DFT results

crystal & system & method & remark & intrinsic coercive field from the path's steepest slope (forward) [MV/cm] & intrinsic coercive field from the path's steepest slope (backward) [MV/cm] \\
\hline
polar orthorhombic (Pca21) HfO2 with Y on 6.25% of the cation sites and compensating vacancies on 1.56% of the O sites & (001) film at -2% biaxial strain, one quasi-random Hf30Y2O63 cell, uniform polarization reversal with the polar and spacer layers swapping roles & GGA-PBEsol & the same calculation in r2SCAN+rVV10 missed its lab check; real films switch at far lower fields & 13.8 & 10.5 \\